Calculated properties

[PBE] Mo2Se7TeTi2, nanosheet: mixing energy relative to isostructural TiMoSe4 and TiMoTe4 sheets = 4.530 meV/atom
[revPBE] TiMoTe2Se2, sheet (remark: doubtful: it includes the strain energy of another functional's geometry): mixing energy relative to isostructural TiMoSe4 and TiMoTe4 sheets = -5.114 meV/atom